- loss of one O atom from adsorbed HCO to the Ru(10-11) surface, leaving CH* and O*: RPBE//rev-vdW-DF2 (remark: not checked against measurements) energy of reaction with all species adsorbed separately -1.30 eV
- the reaction HCOOH* → HCOO* + H* on Mo(110) precovered with 2.3 (Cp) per nm², 1.75 nm² cell: RPBE//rev-vdW-DF2 (remark: not checked against measurements) energy of reaction with all species adsorbed separately -1.18 eV